Simulation summary

Formula & System & Functional & Remark & Result \\
\hline
reduced-density amorphous InGaZnO$_4$ (ρ = 5.53 g cm⁻³) & O atom (bonded to 2 Ga and 1 Zn at 1.82 to 2.07 Å), no defects, quench #2 & r2SCAN with semicore states & such values missed their lab check; a learned potential made the glass & ¹⁷O NMR quadrupolar coupling parameter C_Q -5.33 MHz \\
amorphous In-Ga-Zn oxide (In:Ga:Zn = 4:2:3) & O atom (bonded to 2 In and 1 Zn; 3.08 Å from the defect) at interstitial H (charge -1; as H on metal; nearest metals In at 1.9 Å, Ga at 2.0 Å, Ga at 2.1 Å, Ga at 2.8 Å and Zn at 3.4 Å) & LAK on r2SCAN geometries & such values missed their lab check; a learned potential made the glass; usually not the lowest form at this charge & ¹⁷O NMR quadrupolar coupling parameter C_Q 4.52 MHz \\
amorphous oxide with a metal composition of In:Ga:Zn = 2:1:1 & O atom (of a hydroxyl; neighbours Zn at 1.91 Å (which has 4 O), Zn at 2.00 Å (3 O); H at 0.979 Å; 0.98 Å from the defect) at interstitial H (charge -1; as a hydroxyl; nearest metals Zn at 2.5 Å, Zn at 2.6 Å, In at 2.6 Å, In at 2.8 Å and Ga at 2.8 Å) & r²SCAN & such values missed their lab check; a learned potential made the glass; metals trap two of the electrons, and in HSE06 such forms are almost never as stable as charge +1; includes a lasting rearrangement of the glass & ¹⁷O NMR quadrupolar coupling parameter C_Q -5.87 MHz; electric field gradient asymmetry parameter 0.68 \\
amorphous ternary oxide containing indium and zinc in a mole ratio of 1 to 3 & O atom (bonded to 2 In and 2 Zn; 2.57 Å from the defect) at interstitial H (charge -1; as H on metal; nearest metals In at 2.0 Å, In at 2.1 Å, Zn at 2.4 Å, Zn at 2.6 Å and Zn at 2.7 Å) & r²SCAN & such values missed their lab check; a learned potential made the glass; usually not the lowest form at this charge & ¹⁷O NMR quadrupolar coupling parameter C_Q 3.60 MHz; electric field gradient asymmetry parameter 0.46 \\